Simulation summary

Compound; Space group; System; Theory; Remark; Largest eigenvalue of the HSE06 hole effective mass tensor [m_0]
Si₁₆BC₁₄N; Pmm2; carriers: holes; hybrid DFT (HSE06); or more; 50
ZrNb₂WO₄(AsO₄)₄; Pm; -; hybrid DFT (HSE06); or more; 50